Compound & System & Method & Remark & Result \\
\hline
amorphous In-Ga-Zn oxide (In:Ga:Zn = 1:4:1) & O atom (bonded to 3 Ga at 1.81 to 2.08 Å), defect-free, quenched sample 4 & r2SCAN with semicore states & such values missed their lab check; a learned potential made the glass & ¹⁷O NMR quadrupolar coupling parameter C_Q 5.24 MHz \\
amorphous In-Ga-Zn-O (In:Ga:Zn = 2:1:3) & O atom (bonded to 1 In and 3 Zn; 3.08 Å from the defect) at interstitial H (charge -1; as a hydroxyl; nearest metals Zn at 2.3 Å, Zn at 2.3 Å, Zn at 2.5 Å, Zn at 2.6 Å and Zn at 2.8 Å) & HSE06 on r2SCAN geometries & such values missed their lab check; a learned potential made the glass; metals trap two of the electrons, and in HSE06 such forms are almost never as stable as charge +1; includes a lasting rearrangement of the glass & ¹⁷O NMR quadrupolar coupling parameter C_Q 1.42 MHz \\
a-InGaZnO$_{4}$ (low density, 5.24 g/cc) & O atom (bonded to 2 Ga and 1 Zn; to 1 In, 2 Ga and 1 Zn without the defect; 3.11 Å from the defect) at an O vacancy with one H 4.2 Å away (charge -1; as H on metal; the missing O was bonded to 2 In and 1 Zn; the metals nearest to the vacant site are In at 1.6 Å, In at 1.8 Å, Zn at 2.2 Å, Zn at 2.6 Å and In at 3.4 Å) & HSE06 on r2SCAN geometries & such values missed their lab check; a learned potential made the glass; metals trap two of the electrons, and in HSE06 such forms are almost never as stable as charge +1 & ¹⁷O NMR quadrupolar coupling parameter C_Q 4.49 MHz \\
a-Ga-Zn-O (cation ratio Ga:Zn = 1:2) & O atom (bonded to 1 Ga and 2 Zn; to 1 Ga and 3 Zn without the defect; 3.45 Å from the defect) at interstitial H (charge -1; as a hydroxyl; nearest metals Zn at 2.2 Å, Zn at 2.4 Å, Zn at 2.4 Å, Zn at 2.5 Å and Zn at 2.6 Å) & LAK on r2SCAN geometries & such values missed their lab check; a learned potential made the glass; metals trap two of the electrons, and in HSE06 such forms are almost never as stable as charge +1; includes a lasting rearrangement of the glass; the sign means little, as η is near 1 & ¹⁷O NMR quadrupolar coupling parameter C_Q 3.62 MHz \\
amorphous In-Ga-Zn-O (In:Ga:Zn = 1:1:4) & O atom (bonded to 2 In and 2 Zn; 3.86 Å from the defect) at interstitial H (charge +1; as a hydroxyl; nearest metals Zn at 2.4 Å, Ga at 2.4 Å, Zn at 2.6 Å, In at 2.7 Å and Ga at 3.3 Å) & LAK on r2SCAN geometries & such values missed their lab check; a learned potential made the glass; includes a lasting rearrangement of the glass & ¹⁷O NMR quadrupolar coupling parameter C_Q -1.55 MHz \\
a-In-Zn-O (cation ratio In:Zn = 1:2) & O atom (bonded to 3 In and 1 Zn; 3.52 Å from the defect) at an O vacancy (charge +2; the missing O was bonded to 4 Zn; nearest metals Zn at 2.0 Å, Zn at 2.1 Å, Zn at 2.3 Å, Zn at 2.5 Å and Zn at 3.5 Å) & r²SCAN & such values missed their lab check; a learned potential made the glass; includes a lasting rearrangement of the glass & ¹⁷O NMR quadrupolar coupling parameter C_Q -2.51 MHz; η (EFG) 0.64 \\
amorphous In-Zn oxide (In:Zn = 1:5) & O atom (bonded to 1 In and 3 Zn; 3.63 Å from the defect) at interstitial H (charge -1; as a hydroxyl; nearest metals Zn at 2.4 Å, Zn at 2.4 Å, Zn at 2.5 Å, Zn at 2.6 Å and Zn at 2.6 Å) & r²SCAN & such values missed their lab check; a learned potential made the glass; it may ionize in a larger cell; metals trap two of the electrons, and in HSE06 such forms are almost never as stable as charge +1; includes a lasting rearrangement of the glass & ¹⁷O NMR quadrupolar coupling parameter C_Q -2.36 MHz; η (EFG) 0.45 \\
a-In-Zn-O (cation ratio In:Zn = 1:3) & O atom (bonded to 2 In and 2 Zn; to 3 In and 1 Zn without the defect; 3.83 Å from the defect) at an O vacancy holding one H (charge -1; as H on metal; the missing O was bonded to 2 In and 1 Zn; nearest metals Zn at 1.9 Å, In at 2.1 Å, In at 2.2 Å, Zn at 2.6 Å and Zn at 2.9 Å) & LAK on r2SCAN geometries & such values missed their lab check; a learned potential made the glass; it may ionize in a larger cell; metals trap two of the electrons, and in HSE06 such forms are almost never as stable as charge +1 & ¹⁷O NMR quadrupolar coupling parameter C_Q -0.77 MHz \\
glassy Ga$_{2}$O$_{3}$ & O atom (bonded to 3 Ga; 3.54 Å from the defect) at an O vacancy holding two H (charge +2; as one H on metal and a hydroxyl; the missing O was bonded to 3 Ga; nearest metals Ga at 1.9 Å, Ga at 2.3 Å, Ga at 2.5 Å, Ga at 2.7 Å and Ga at 2.9 Å) & LAK on r2SCAN geometries & such values missed their lab check; a learned potential made the glass & ¹⁷O NMR quadrupolar coupling parameter C_Q 6.44 MHz \\
a-Ga-Zn-O (cation ratio Ga:Zn = 2:1) & O atom (neighbours Ga at 1.80 Å (which has 4 O), Ga at 1.89 Å (3 O), Zn at 1.93 Å (4 O); 2.68 Å from the defect) at interstitial H (charge -1; as H on metal; nearest metals Ga at 1.6 Å, Ga at 3.3 Å, Ga at 3.4 Å, Ga at 3.5 Å and Ga at 3.5 Å) & r²SCAN & such values missed their lab check; a learned potential made the glass; usually not the lowest form at this charge & ¹⁷O NMR quadrupolar coupling parameter C_Q 5.81 MHz; η (EFG) 0.38 \\
amorphous In-Ga-Zn oxide (In:Ga:Zn = 2:3:1) & O atom (bonded to 1 In, 1 Ga and 1 Zn; 1.54 Å from the defect) at interstitial H (charge -1; as a hydroxyl; nearest metals Zn at 2.3 Å, Zn at 2.4 Å, In at 2.6 Å, Ga at 2.6 Å and Ga at 2.7 Å) & r²SCAN & such values missed their lab check; a learned potential made the glass; metals trap two of the electrons, and in HSE06 such forms are almost never as stable as charge +1; includes a lasting rearrangement of the glass & ¹⁷O NMR quadrupolar coupling parameter C_Q -3.69 MHz; η (EFG) 0.82 \\
a-In-Ga-O (cation ratio In:Ga = 1:2) & O atom (bonded to 1 In and 2 Ga; 2.80 Å from the defect) at an O vacancy holding two H (charge 0; as two H on metals; the missing O was bonded to 3 Ga; nearest metals Ga at 1.9 Å, Ga at 2.3 Å, Ga at 2.4 Å, Ga at 2.9 Å and Ga at 3.0 Å) & HSE06 on r2SCAN geometries & such values missed their lab check; a learned potential made the glass & ¹⁷O NMR quadrupolar coupling parameter C_Q 5.51 MHz \\
a-In-Zn-O (cation ratio In:Zn = 5:1) & O atom (bonded to 3 In; 3.62 Å from the defect) at an O vacancy (charge 0; the missing O was bonded to 4 In; nearest metals In at 1.9 Å, In at 2.3 Å, In at 2.5 Å, In at 2.7 Å and Zn at 3.1 Å) & HSE06 on r2SCAN geometries & such values missed their lab check; a learned potential made the glass; it may ionize in a larger cell & ¹⁷O NMR quadrupolar coupling parameter C_Q 5.20 MHz \\
amorphous In-Ga-Zn-O (In:Ga:Zn = 5:1:6) & O atom (bonded to 2 In and 2 Zn; 2.85 Å from the defect) at interstitial H (charge -1; as H on metal; nearest metals In at 1.8 Å, Ga at 2.2 Å, Zn at 2.6 Å, Zn at 2.7 Å and Ga at 2.9 Å) & HSE06 on r2SCAN geometries & such values missed their lab check; a learned potential made the glass; usually not the lowest form at this charge & ¹⁷O NMR quadrupolar coupling parameter C_Q -3.05 MHz \\
a-In-Ga-O (cation ratio In:Ga = 3:1) & O atom (bonded to 3 In; 3.42 Å from the defect) at an O vacancy (charge 0; the missing O was bonded to 2 In and 1 Ga; nearest metals In at 1.6 Å, Ga at 1.6 Å, In at 2.3 Å, In at 3.2 Å and Ga at 3.5 Å) & r²SCAN & such values missed their lab check; a learned potential made the glass & ¹⁷O NMR quadrupolar coupling parameter C_Q 6.16 MHz; η (EFG) 0.14 \\
a-In-Ga-O (cation ratio In:Ga = 1:5) & O atom (bonded to 2 In and 1 Ga; 3.41 Å from the defect) at an O vacancy (charge +2; the missing O was bonded to 1 In and 2 Ga; nearest metals Ga at 2.1 Å, In at 2.3 Å, Ga at 3.1 Å, Ga at 3.5 Å and In at 3.6 Å) & r²SCAN & such values missed their lab check; a learned potential made the glass & ¹⁷O NMR quadrupolar coupling parameter C_Q 6.24 MHz; η (EFG) 0.43 \\